Calculated properties

1. bare monoclinic HfO2(001), surface Hf atom (bonded to 6 O; 0.8 Å below the adsorbate-free surface's top heavy atom) beside intact adsorbed RuCp2, coverage 0.95 per nm²: r2SCAN ΔSCF on r2SCAN+rVV10 geometries (remark: its lab check passed, but had no case like this; the surface is metastable, as it has a lower form; its calibration, in a metal, may not carry over; a bond of the surface opens; less sure for a transition metal in a compound) E<sub>B</sub>(Hf 4f7/2) (adsorbate-free surface E<sub>vac</sub> = 0, calibrated to one experimental line) 21.86 eV
2. α-cristobalite SiO2(101) with 4.9 single silanols per nm², O atom (in ClHO2V; bonded to V) of the adsorbed product of the step O-VOCl2* + H2O → O-VOCl(OH)* + HCl (earlier: VOCl3 binds at O-H and loses Cl as HCl), coverage 0.61 per nm²: r2SCAN+rVV10 (remark: the product may have lower forms) bond length d(O-V) 1.57 Å, z coordinate relative to the highest non-hydrogen atom of the slab without adsorbate 1.9 Å